Simulation summary

| formula | symmetry | system | functional | remark | result |
|---|---|---|---|---|---|
| Pd2Si | P-62m | Ta migration by the vacancy mechanism, on Pd's site, paired with a vacancy of Pd | optB86b-vdW on r2SCAN geometries | not checked against measurements | solute–vacancy binding energy (positive = attractive) 0.17 eV |
| reaction Mo((CH3)3CN)2Cl2* → Mo(CH3C(CH2)(CH3)N)((CH3)3CN)Cl2* + H* on Mo(110) precovered with 2.3 (CH3)3CN per nm² | - | slab cell with a surface area of 1.75 nm² | harmonic transition-state theory on rev-vdW-DF2 | this method missed its lab check on clean surfaces' barriers; may be too fast, as any rise to the separated fragments isn't counted | log10 of the reactive sticking probability at 300 °C, assuming no blocking by the layer 0.0 |
| initially bare NbN(100), after adsorbing 20.6 H per nm² | - | 0.78 nm² cell | r2SCAN+rVV10 | a rebuilt layer, which a real surface needn't reach | avg. Bader partial charge, added H on 1 N 0.40 e; d(H-N), mean for added H bonded to 1 N 1.020 angstrom |
| hydroxylated monoclinic HfO2(-111), with 2.3 terminal OH and 2.3 bridging OH per nm² | - | band of the Hf-O stretch of OH bonded to two Hf (mixed with the bend of OH bonded to two Hf; the higher in wavenumber of 2 such; one mode per cell) at the reacting site before the step O-H* + O-HfCl3* → (O)2HfCl2* + HCl (earlier: HfCl4 binds at O-H and loses Cl as HCl), 1.3 nm² cell | r2SCAN+rVV10 | less sure, as it couples to atoms that were held | assigned motion's contribution to the vibrational band 46 % |